Calculated properties

[r2SCAN on a learned potential's geometries] excess boron atom in a-Ta36Si14N50, averaged over cells (remark: a learned potential made the glass; too high, as those sites weren't relaxed in DFT): median site energy of the other sites relative to the most stable site = 2.83 eV